Calculated properties

Calculations on the zirconium tantalum oxide Zr15TaO32 [P1] with PBE0 yield a calculated band gap of 1.92 eV. With DD-r²SCANH with spin-orbit coupling, we obtain for magnesium germanium diarsenide [I-42d] a calculated band gap of 1.59 eV. Calculations on In3GaO6 [Ia-3] with DFT (r2SCAN) yield a calculated band gap of 1.76 eV. Calculations on Zr6CN3 [R3] with DFT (r2SCAN) yield a calculated band gap of 0.00 eV. With hybrid DFT (HSE06), we obtain for Sr6ZnHf(BO3)6 [R-3] a calculated band gap of 6.45 eV. Calculations on the yttrium niobium fluoride Y11NbF36 [P1] with hybrid DFT (HSE06) yield a calculated band gap of 3.34 eV. Calculations on Mg2MnNb2O8 [C2/c] with hybrid DFT (HSE06) yield a calculated band gap of 3.64 eV. With HSE06+D3, we obtain for Bi4As2S3 [P-3m1] a calculated band gap of 0.89 eV.